Task: estimate the PBEsol on HSE06 geometries result for Tc on Al's site in wurtzite AlN (P63mc) (charge -2, spin 2, about Cs symmetry, nucleus: Al with 4 N at 1.87 to 1.90 Å, 5.09 Å from the atom with the most spin, mean of 2 alike) (remark: the isotropic part lacks core polarization).
Answer: ²⁷Al Fermi contact coupling A_iso 5.05 MHz and axial part b of the aluminum-27 hyperfine interaction (A∥ = A_iso + 2b) 0.35 MHz

Q: What does DD-PBE0 on HSE06 geometries give for Mo on Al's site in alpha-Al2O3 (R-3c) (charge +2, spin 1/2, about C1 symmetry, nucleus: Al with 6 O at 1.85 to 1.98 Å, 3.57 Å from the atom with the most spin) (remark: the isotropic part lacks core polarization)?
A: The ²⁷Al Fermi contact coupling A_iso is 7.07 MHz and the axial part b of the aluminum-27 hyperfine interaction (A∥ = A_iso + 2b) is 0.98 MHz.